Computed values

Task: estimate the rev-vdW-DF2 result for SiCl4(ads) on TiSi2(111) (C54 phase, Si termination) with a precoverage of 8.8 Si/nm² (1.36 nm² cell) (remark: this method missed its lab check on clean surfaces).
Answer: adsorption energy (negative if bound) -0.39 eV and change in adsorption energy from the clean surface (positive if weaker) -0.01 eV

Task: estimate the RPBE-D3//r2SCAN+rVV10 result for SiH3(NMe2) adsorbed on a free monolayer of WS2 (coverage 0.72 per nm², intact) (remark: not checked against measurements).
Answer: adsorption energy (negative if bound) -0.51 eV

Q: What does rev-vdW-DF2//r2SCAN+rVV10 give for SiH3 adsorbed on bare Si(100), with buckled dimers (p(2×2)) (coverage 0.85 per nm², intact) (remark: the same calculation in r2SCAN+rVV10 missed its lab check; at best metastable, as a reacted form is lower in r2SCAN+rVV10)?
A: The adsorption energy (negative if bound) is -2.61 eV.

Q: What does rev-vdW-DF2 give for Cl adatom on Mo(110) precovered with 23.2 B atoms per nm² (1.12 nm² cell) (remark: this method missed its lab check on clean surfaces)?
A: The adsorption energy (negative if bound) is -3.32 eV and the change in adsorption energy from the clean surface (positive if weaker) is 1.10 eV.

Task: estimate the ωB97M-V//r2SCAN+rVV10 result for adsorption system of N2O on hydroxylated HfO2(-111) (monoclinic phase), 2.3 terminal and 2.3 bridging OH nm^-2 (coverage 0.76 per nm², intact) (remark: not checked against measurements).
Answer: adsorption energy (negative if bound) -0.70 eV

Task: estimate the RPBE-D3//r2SCAN+rVV10 result for bis(N,N'-diisopropylacetamidinato)nickel adsorbed on hydroxylated α-Al2O3(0001), with 15.3 bridging OH per nm² (coverage 0.73 per nm², intact) (remark: not checked against measurements).
Answer: adsorption energy (negative if bound) -1.36 eV

Task: estimate the RPBE//rev-vdW-DF2 result for Ir(MeCp)(cod) adsorbed on Ir(211) precovered with 7.7 O per nm² (1.82 nm² cell, cod: 1,5-cyclooctadiene) (remark: the same calculation in rev-vdW-DF2 missed its lab check on clean surfaces; an adsorbed state may be short-lived).
Answer: adsorption energy (negative if bound) -0.41 eV

Q: What does vdW-DF2 give for CO adsorbed on bare Ta(110) (coverage 0.81 per nm², intact) (remark: the same calculation in r2SCAN+rVV10 missed its lab check)?
A: The adsorption energy (negative if bound) is -2.09 eV.